interstitial Li in a-C:H (36 at.% H), most stable site in each amorphous cell, cell-averaged / PBEsol on r2SCAN geometries (remark: not checked against measurements; the glass is a bond-switching model; charge or spin leaves the guest in some cells) / (+1/0) level relative to the valence band maximum: 1.09 eV
zinc-blende Si$_{0.5}$Ge$_{0.5}$, F$_\text{i}$, ordered-alloy cell, N↑ − N↓ equivalent to 0 μB with defect charge +1 and 1 μB with defect charge 0 / r2SCAN (remark: the same atoms are lower as another defect; one charge is never the lowest (negative U); this method missed its lab check) / (+1/0) level relative to the valence band maximum: 0.58 eV / (+1/0) level's depth below the conduction band minimum: 0.19 eV
interstitial of S within the atomic layer of unsupported monolayer 2H-MoSSe (Janus) / HSE06 (remark: the same atoms are lower as another defect; such values missed their lab check) / (0/-1) level relative to the valence band maximum: 2.21 eV / (0/-1) level's depth below the conduction band minimum: -0.10 eV / (0/-1) transition level referenced to vacuum: -3.86 eV
quartz (O$_{2}$Si) (P3$_{2}$21, #154), As$_\text{Si}$-H$_\text{i}$ pair, total magnetization (μB): 1 for q = +1, 0 for q = 0, metastable minimum for q = 0 / HISS (remark: one charge is never the lowest (negative U); this method missed its lab check) / (+1/0) level relative to the valence band maximum: 2.75 eV / (+1/0) level's depth below the conduction band minimum: 6.22 eV
wurtzite GaN (P63mc), C on Ga's site / DD-RSH-CAM + a hydrogenic model with r2SCAN's band mass (remark: this method missed its lab check) / (+1/0) level relative to the valence band maximum: 3.61 eV / (+1/0) level's depth below the conduction band minimum: 0.03 eV; vs lab value: GaN (P63mc): defect level below the conduction band = 0.4 eV (for C, donor, tentatively C on Ga site)
As$_{2}$Se$_{3}$ (C2/m, #12), Na$_\text{As}$, Wyckoff letter i, multiplicity 4, bonded to 3 Se, mean bond length 2.47 Å / HSE06 (remark: this method missed its lab check) / (0/-2) level relative to the valence band maximum: 0.38 eV / (0/-2) level's depth below the conduction band minimum: 0.64 eV
diamond cubic Si (Fd-3m), Cd on Si's site / DD-RSH-CAM (remark: a charge may not be stable) / (-1/-2) level relative to the valence band maximum: 0.98 eV / (-1/-2) level's depth below the conduction band minimum: 0.11 eV; vs lab value: Si (Fd-3m): defect level above the valence band = 0.55 eV (for Cd, double acceptor, singly charged level), defect level below the conduction band = 0.45 eV (for Cd, double acceptor, doubly charged level)
InGaZnO4 (P2/m), Tc on Ga's site, with its cations ordered, in its lowest form at each charge / HSE06 (remark: not checked against measurements) / (+2/+1) level relative to the valence band maximum: 2.08 eV / pressure dependence of the (+2/+1) level above E$_{V}$, d(E$_{T}$ − E$_{V}$)/dP: -16 meV/GPa / pressure coefficient of E$_{C}$ − ε(+2/+1): 39 meV/GPa
Aurivillius-phase Bi$_{2}$O$_{9}$SrTa$_{2}$ (Cmc2$_{1}$, #36), Sn$_\text{Bi}$ / HSE06 (remark: the host's gap is unsure; not checked against measurements) / (+1/-1) level relative to the valence band maximum: 2.50 eV / (+1/-1) level's depth below the conduction band minimum: 1.29 eV
Te-substitutional N in freestanding ML 2H-WTe$_{2}$ / HSE06 (remark: such values missed their lab check) / (+1/0) level relative to the valence band maximum: -0.15 eV / (+1/0) level's depth below the conduction band minimum: 1.67 eV / (+1/0) transition level referenced to vacuum: -5.14 eV / (0/-1) level relative to the valence band maximum: 0.63 eV / (0/-1) level's depth below the conduction band minimum: 0.89 eV / (0/-1) transition level referenced to vacuum: -4.36 eV
anatase TiO2 (I41/amd), Ru on Ti's site / G0W0@r2SCAN + r2SCAN relaxation energies (remark: less sure for a partly filled d or f shell; a charge may not be stable; the host's gap is unsure; a doubtful quasiparticle; not converged with the cell's size; not checked against measurements) / (-1/-2) level relative to the valence band maximum: 3.35 eV
substitutional niobium on the molybdenum sublattice of an unsupported 2H-MoS$_{2}$ monolayer at 2% tensile biaxial strain / dielectric-dependent range-separated hybrid r2SCAN (remark: a charge is only barely stable; such values missed their lab check) / (+1/0) level relative to the valence band maximum: 0.03 eV / (+1/0) level's depth below the conduction band minimum: 2.21 eV / (+1/0) transition level referenced to vacuum: -6.48 eV
borosilicate glass (4 B : 15 Si) with a single Co interstitial, most stable site in each amorphous cell, cell-averaged / DD-PBE0 on r2SCAN geometries (remark: not checked against measurements; the glass is a bond-switching model; this method may prefer other sites) / (+1/0) level relative to the valence band maximum: 7.20 eV / (0/-1) level relative to the valence band maximum: 7.79 eV
OZn, Zr$_\text{Zn}$ / r2SCAN with HSE06 band edges + a hydrogenic model with r2SCAN's band mass (remark: less sure for a partly filled d or f shell; the host's gap may be too narrow) / (+2/+1) level relative to the valence band maximum: 2.41 eV / (+2/+1) level's depth below the conduction band minimum: 0.13 eV / (+1/0) level relative to the valence band maximum: 2.51 eV / (+1/0) level's depth below the conduction band minimum: 0.03 eV
ordered In$_{0.75}$Al$_{0.25}$As (P-43m, #215), Cr$_\text{i}$, ordered phase of the alloy / DD-RSH-CAM (remark: a lower state may be missing; spin-orbit coupling matters here, and is left out; less sure for a partly filled d or f shell; a charge may not be stable; this method missed its lab check) / (+2/+1) level relative to the valence band maximum: 0.23 eV / (+2/+1) level's depth below the conduction band minimum: 0.92 eV
4H-SiC (P63mc), B on C's site next to B on Si's site, in its lowest form at each charge / DD-r2SCAN (remark: not checked against measurements) / (0/-1) level relative to the valence band maximum: 1.52 eV / pressure dependence of the (0/-1) level above E$_{V}$, d(E$_{T}$ − E$_{V}$)/dP: -7 meV/GPa / pressure coefficient of E$_{C}$ − ε(0/-1): 10 meV/GPa